DFT results

## BiAlTeO6 in P-31c
r2SCAN results
electronic dielectric constant: 4.43
ε$_{ion}$: 18.2
optical refractive index: 2.11
birefringence Δn: 0.034
sub-bandgap reflectance: 0.127
electronic polarisability: 14.3 Å³ per formula unit

## chalcopyrite LiGaTe$_{2}$ in I$\bar{4}$2d
r2SCAN and r2SCAN+rVV10 results
electronic dielectric constant: 6.66
ε$_{ion}$: 2.34
optical refractive index: 2.58
birefringence Δn: 0.101
sub-bandgap reflectance: 0.195
electronic polarisability: 18.4 Å³ per formula unit

## orthorhombic-I ZrO$_{2}$ in Pbca
r2SCAN results
electronic dielectric constant: 5.08
ε$_{ion}$: 19.3
optical refractive index: 2.25
birefringence Δn: 0.067
sub-bandgap reflectance: 0.148
electronic polarisability: 4.66 Å³ per formula unit
experiment: ZrO2 (baddeleyite, P21/c): size of the birefringence 0.07 (greatest minus least index); ZrO2 (phase not stated): electronic permittivity 4.8 (from refractive index squared), refractive index 2.2 (mean index)

## Ag$_{6}$ZnF$_{8}$ in R$\bar{3}$
HSE06 results
electronic dielectric constant: 3.24
optical refractive index: 1.80
birefringence Δn: 0.048
sub-bandgap reflectance: 0.081
electronic polarisability: 20.9 Å³ per formula unit

## Ba$_{2}$ZrSe$_{2}$S$_{2}$ in I4/mmm
HSE06 results
electronic dielectric constant: 6.59
optical refractive index: 2.57
birefringence Δn: 0.063
sub-bandgap reflectance: 0.193
electronic polarisability: 31.5 Å³ per formula unit

## Hf(SeO$_{4}$)$_{2}$ in P$\bar{3}$m1
r2SCAN and r2SCAN+rVV10 results
remark: has imaginary modes
electronic dielectric constant: 3.16
optical refractive index: 1.78
birefringence Δn: 0.075
sub-bandgap reflectance: 0.078
electronic polarisability: 15.8 Å³ per formula unit
highest polar LO phonon frequency: 1054 cm⁻¹

## NiInF$_{6}$ in P$\bar{1}$
HSE06 results
electronic dielectric constant: 2.66
optical refractive index: 1.63
birefringence Δn: 0.100
sub-bandgap reflectance: 0.057
electronic polarisability: 8.39 Å³ per formula unit

## KGd(CO$_{3}$)F$_{2}$ in Fddd
r2SCAN and HSE06 results
electronic dielectric constant: 2.54
ε$_{ion}$: 5.52
optical refractive index: 1.59
birefringence Δn: 0.106
sub-bandgap reflectance: 0.052
electronic polarisability: 8.61 Å³ per formula unit

## Cd$_{4}$BeS$_{5}$ in I$\bar{4}$
r2SCAN results
electronic dielectric constant: 5.45
ε$_{ion}$: 3.67
optical refractive index: 2.33
birefringence Δn: 0.009
sub-bandgap reflectance: 0.160
electronic polarisability: 32.3 Å³ per formula unit

## RbIn$_{3}$Cr$_{2}$O$_{8}$(OH)$_{6}$ in R$\bar{3}$m
r2SCAN results
electronic dielectric constant: 3.12
ε$_{ion}$: 3.78
optical refractive index: 1.77
birefringence Δn: 0.020
sub-bandgap reflectance: 0.077
electronic polarisability: 31.6 Å³ per formula unit

## dugganite-type Pb$_{3}$Zn$_{3}$V$_{2}$TeO$_{14}$
r2SCAN results
electronic dielectric constant: 4.18
optical refractive index: 2.04
birefringence Δn: 0.012
sub-bandgap reflectance: 0.118
electronic polarisability: 41.2 Å³ per formula unit
highest polar LO phonon frequency: 900 cm⁻¹
experiment: Pb3Zn3V2TeO14 (cheremnykhite): refractive index 1.997 (at 589 nm, greatest principal value)

## NaScP2O7 in P21/c
r2SCAN results
electronic dielectric constant: 2.68
ε$_{ion}$: 5.41
optical refractive index: 1.64
birefringence Δn: 0.015
sub-bandgap reflectance: 0.058
electronic polarisability: 12.1 Å³ per formula unit

## BaNd2CuO5 in P4/mbm
HSE06 results
electronic dielectric constant: 4.44
optical refractive index: 2.11
birefringence Δn: 0.024
sub-bandgap reflectance: 0.127
electronic polarisability: 16.8 Å³ per formula unit

## Ba$_{2}$CaB$_{6}$O$_{12}$ in R$\bar{3}$
r2SCAN results
electronic dielectric constant: 2.75
ε$_{ion}$: 4.45
optical refractive index: 1.66
birefringence Δn: 0.121
sub-bandgap reflectance: 0.061
electronic polarisability: 23.0 Å³ per formula unit

## Li$_{2}$PtH$_{6}$ in Fm$\bar{3}$m
HSE06 results
electronic dielectric constant: 3.82
optical refractive index: 1.95
birefringence Δn: 0.000
sub-bandgap reflectance: 0.104
electronic polarisability: 8.67 Å³ per formula unit

## half-Heusler HfRhAs in F$\bar{4}$3m
HSE06 results
electronic dielectric constant: 14.6
optical refractive index: 3.82
birefringence Δn: 0.000
sub-bandgap reflectance: 0.342
electronic polarisability: 10.8 Å³ per formula unit

## MgMnIn$_{4}$S$_{8}$ in R3m
HSE06 results
electronic dielectric constant: 6.06
optical refractive index: 2.46
birefringence Δn: 0.044
sub-bandgap reflectance: 0.178
electronic polarisability: 46.9 Å³ per formula unit

## ZnMn2F6 in P42/mnm
r2SCAN+U and HSE06 results
electronic dielectric constant: 2.29
ε$_{ion}$: 5.16
optical refractive index: 1.51
birefringence Δn: 0.031
sub-bandgap reflectance: 0.042
electronic polarisability: 8.14 Å³ per formula unit

## BaCa$_{2}$S$_{3}$ in P$\bar{3}$m1
HSE06 results
electronic dielectric constant: 4.49
optical refractive index: 2.12
birefringence Δn: 0.016
sub-bandgap reflectance: 0.129
electronic polarisability: 19.9 Å³ per formula unit

## CrVF$_{6}$ in R$\bar{3}$
HSE06 results
electronic dielectric constant: 2.57
optical refractive index: 1.60
birefringence Δn: 0.023
sub-bandgap reflectance: 0.054
electronic polarisability: 7.88 Å³ per formula unit

## Ba$_{2}$LaAuO$_{6}$ in Fm$\bar{3}$m
r2SCAN results
remark: has imaginary modes
electronic dielectric constant: 5.51
optical refractive index: 2.35
birefringence Δn: 0.000
sub-bandgap reflectance: 0.162
electronic polarisability: 22.8 Å³ per formula unit
highest polar LO phonon frequency: 705 cm⁻¹

## rhombohedral BaBiO3 in R-3
HSE06 results
electronic dielectric constant: 6.99
optical refractive index: 2.64
birefringence Δn: 0.080
sub-bandgap reflectance: 0.204
electronic polarisability: 13.2 Å³ per formula unit
experiment: BaBiO3 (C2/m): electronic permittivity 5.7

## Ga2GeS4 in Cccm
r2SCAN results
remark: has imaginary modes
electronic dielectric constant: 8.66
optical refractive index: 2.94
birefringence Δn: 0.137
sub-bandgap reflectance: 0.243
electronic polarisability: 25.3 Å³ per formula unit
highest polar LO phonon frequency: 383 cm⁻¹

## Rb2KYF6 in Fm-3m
HSE06 results
electronic dielectric constant: 1.93
optical refractive index: 1.39
birefringence Δn: 0.000
sub-bandgap reflectance: 0.027
electronic polarisability: 11.4 Å³ per formula unit

## Ba$_{2}$FeRuO$_{6}$ in Fm$\bar{3}$m
HSE06 results
electronic dielectric constant: 6.63
optical refractive index: 2.57
birefringence Δn: 0.000
sub-bandgap reflectance: 0.194
electronic polarisability: 20.1 Å³ per formula unit

## AlVO$_{3}$ in P$\bar{1}$
r2SCAN+U and HSE06 results
electronic dielectric constant: 4.21
ε$_{ion}$: 11.7
optical refractive index: 2.05
birefringence Δn: 0.130
sub-bandgap reflectance: 0.119
electronic polarisability: 5.76 Å³ per formula unit

## Sr$_{4}$HfO$_{6}$ in R$\bar{3}$c
r2SCAN results
electronic dielectric constant: 3.69
ε$_{ion}$: 15.0
optical refractive index: 1.92
birefringence Δn: 0.052
sub-bandgap reflectance: 0.099
electronic polarisability: 19.4 Å³ per formula unit

## SrMnTeO6 in P312
HSE06 results
electronic dielectric constant: 3.84
optical refractive index: 1.96
birefringence Δn: 0.342
sub-bandgap reflectance: 0.105
electronic polarisability: 14.1 Å³ per formula unit

## MnGaTaO$_{6}$ in P4$_{2}$nm
HSE06 results
electronic dielectric constant: 5.59
optical refractive index: 2.36
birefringence Δn: 0.151
sub-bandgap reflectance: 0.164
electronic polarisability: 13.4 Å³ per formula unit

## Ag2AsPSe4 in P1
r2SCAN and r2SCAN+rVV10 results
electronic dielectric constant: 8.11
ε$_{ion}$: 1.64
optical refractive index: 2.85
birefringence Δn: 0.419
sub-bandgap reflectance: 0.231
electronic polarisability: 34.4 Å³ per formula unit

## Co$_{2}$V$_{2}$O$_{7}$ in C2/m
r2SCAN+U and HSE06 results
electronic dielectric constant: 4.95
ε$_{ion}$: 52.1
optical refractive index: 2.22
birefringence Δn: 0.065
sub-bandgap reflectance: 0.144
electronic polarisability: 17.9 Å³ per formula unit

## Ag$_{3}$GeF$_{7}$ in Cm
HSE06 results
electronic dielectric constant: 2.64
optical refractive index: 1.62
birefringence Δn: 0.095
sub-bandgap reflectance: 0.057
electronic polarisability: 12.9 Å³ per formula unit